Computed values

Calculations on Ca2Zn3S5 (R3m) with HSE06 yield a calculated band gap of 3.11 eV.
With r²SCAN, we obtain for CsNa2RhCl6 (R-3) (at 6 GPa) a lattice constant a of 6.221 Å, a lattice constant c of 20.92 Å, a density of 3.513 g/cm³, a mean distance to the nearest neighbour of 2.471 Å, a shortest distance from Rh to its first shell of neighbours of 2.330 Å and a longest distance from Rh to its first shell of neighbours of 2.330 Å.
With r²SCAN, we obtain for rubidium hexabromotitanate(IV) (Fm-3m) a lattice constant a of 10.56 Å, a density of 3.936 g/cm³, a mean distance to the nearest neighbour of 2.789 Å and a mean distance from Br to its nearest neighbour of 2.518 Å. When it is measured, a = 10.39 Å (K2PtCl6 type, X-ray powder diffraction).
Calculations on Ba2SrO3 (Immm) with PBEsol yield a volume of 19.4 Å³ per atom.
With HSE06, we obtain for NaAgCdGeO4 (I-4) (remark: without LO-TO splitting) a highest zone-center phonon frequency of 743 cm⁻¹.
Calculations on LaSnSbSe6 (P312) with MACE-MPA-0 (machine-learned potential) yield a formation energy of -0.57 eV per atom.
Calculations on PdCu7 (Fm-3m) with r2SCAN+rVV10 yield a volume of 11.8 Å³ per atom.
Calculations on B20 cobalt monosilicide (+3% uniaxial strain parallel to [111]) with r²SCAN yield a volume of 10.7 Å³ per atom.
Calculations on LaNiCuGa (R3m) (uniaxially strained by +3% along [1-100], zero transverse strain) with MACE-MPA-0 (machine-learned potential) yield a lowest optical phonon at the zone centre (negative if imaginary) of 68.13 cm⁻¹.
With AM05, we obtain for MoRu (P4/nmm) a volume of 14.6 Å³ per atom.
Calculations on RbScZnBr3Cl3 (P1) with HSE06 yield a density of 3.088 g/cm³, a mean distance to the nearest neighbour of 2.619 Å, a lattice constant a of 6.667 Å, a lattice constant b of 6.651 Å, a lattice constant c of 7.548 Å and a mean distance from Br to its 2 nearest neighbours of 2.638 Å.
With PBEsol+DMFT, we obtain for RhCuTe4 (P2/m) (+1.6% uniaxial strain parallel to [100]) a calculated band gap of 0.00 eV.
With r²SCAN, we obtain for CaCoS2O8 (C2/m) a largest spin moment on one atom of 2.655 μB.
With TM, we obtain for BaGe2Sn3 (P6/mmm) (remark: doubtful: it includes the strain energy of another functional's geometry) a formation energy of -0.25 eV per atom.
Calculations on Pd2CuZn6 (P-62m) with HSEsol+SOC yield a density of states within about 0.2 eV of the Fermi level of 0.227 states/eV per atom.
With r2SCAN+rVV10, we obtain for Ca2LaBiO6 (R-3) a volume of 15.3 Å³ per atom.
With r2SCAN-L, we obtain for Pb3HgSnS5 (R3m) a formation energy of -0.51 eV per atom.
With PBEsol, we obtain for LiK2Rb2F5 (C2/m) a calculated smallest direct gap of 5.687 eV.
With r²SCAN, we obtain for Ge2SnSSe2 (I4mm) a calculated band gap of 0.51 eV.
Calculations on Al4P2AsSb (R3m) with r2SCAN+D3(BJ) yield a hole mass (harmonic mean over directions) of 0.285 m_e.
Calculations on InGa3AlP5 (Cm) with PBEsol (remark: doubtful) yield a mean electron effective mass of 0.37 electron masses.
With r2SCAN+rVV10, we obtain for Ge2Sb2Se5 (R3m) an elastic constant C44 of 13.86 GPa and a Poisson's ratio (Hill average) of 0.284.
Calculations on K5H4F (R-3m) (+2.4% shear strain between [0001] and [11-20]) with HSE06 (remark: without LO-TO splitting) yield a highest zone-center phonon frequency of 804 cm⁻¹.
Calculations on Sr3In (P4/mmm) with vdW-DF2 yield a calculated band gap of 0.00 eV.